Crystal; Symmetry; System; Functional; Remark; Result
C_Si in RhSi(011) (MnP type, Si termination, depth 1.4 Å); -; off-site relaxation of C, indices for a cell with b < a < c; rev-vdW-DF2; this method missed its lab check on pure metals; "ΔE_sub for C replacing Si, with μ(C) = E(CH4, gas) − 2 E(H2, gas) and μ(Si) = E(solid Si) per atom 4.64 eV; segregation energy relative to the equivalent site 4.2 Å below the surface (negative if this site is favored) -0.25 eV"
dissociative electron ionisation of an isolated WHCl2 molecule into WCl2⁺, atomic hydrogen and 2 outgoing electrons; -; -; B2GP-PLYP-D3(BJ)//ωB97X-D3(BJ); not checked against measurements; thermodynamic energy threshold E_thr at 0 K 10.86 eV
the gas-phase dissociative electron attachment e⁻ + Te(iPr) → Te⁻ + iPr; -; -; CCSD(T)//ωB97X-D3(BJ); "not checked against measurements; a structure keeps a stray imaginary mode"; thermodynamic energy threshold E_thr at 0 K 0.18 eV
atomic H adsorbed on bare bixbyite Y2O3(111); -; θ = 0.52 nm⁻²; rev-vdW-DF2//r2SCAN+rVV10; not checked against measurements; "adsorption energy, defined as E(adsorbate/surface) − E(surface) − E(free adsorbate) -2.05 eV; adsorption energy referenced to half a gas-phase H2 molecule 0.38 eV"
bare TiN(100) versus amorphous Si3N4 with 4.3 NH2 and 4.3 NH per nm²; -; "initial uptake of bis(cyclopentadienyl)ruthenium after the inhibitor trimethoxy(propyl)silane (100 Pa; a full layer wherever it stays), precursor at 10 Pa"; transition-state theory on optB88-vdW//r2SCAN+rVV10 (no better than guessing on published processes); "r2SCAN+rVV10 missed its lab check on sticking probabilities; first steps on ideal surfaces, not a film's selectivity; one patch of a glass that a learned potential made; the slab has a lower form; this approach missed its lab check on selectivity"; orders of magnitude in uptake-rate ratio, TiN(100) over Si3N4, at 150 °C -0.3
α-Al2O3; R-3c; C on O's site next to N on O's site, charge 0, spin 1/2, about C1 symmetry, nucleus: Al with 5 O at 1.85 to 2.06 Å, 2.38 Å from the atom with the most spin; HSE06; -; "e²qQ/h of ²⁷Al -6.22 MHz; η 0.74; net spin within the atom's Voronoi cell 0.056 electrons; s-orbital spin population in the atom's PAW sphere 0.004 electrons; atomic p spin population ρ_p (PAW sphere) 0.014 electrons; N_d↑ − N_d↓ in the atom's PAW sphere 0.009 electrons"
amorphous ternary oxide containing gallium and zinc in a mole ratio of 1 to 1; -; "H atom (neighbours Ga at 1.73 Å (which has 3 O), Zn at 1.84 Å (3 O); nearest O at 2.63 and 2.65 Å) at an O vacancy holding one H (charge 0; as H on metal; the missing O was bonded to 2 Ga and 2 Zn; nearest metals Ga at 1.6 Å, Ga at 1.7 Å, Zn at 2.1 Å, Zn at 2.4 Å and Zn at 2.9 Å)"; HSE06 on r2SCAN geometries; "not checked against measurements; a learned potential made the glass; this form is never the stable one in HSE06"; "Fermi contact term of the ¹H hyperfine interaction 253 MHz; ¹H HFCC (smallest-magnitude principal component) 250 MHz; ¹H A-tensor principal value (middle by absolute value) 253 MHz; largest-magnitude principal value of the ¹H hyperfine tensor 257 MHz"
the reaction SiH2F* → SiH2* + F* on Ir(111); -; -; r2SCAN+rVV10//rev-vdW-DF2; not checked against measurements; Δ_rE for separately adsorbed species 0.84 eV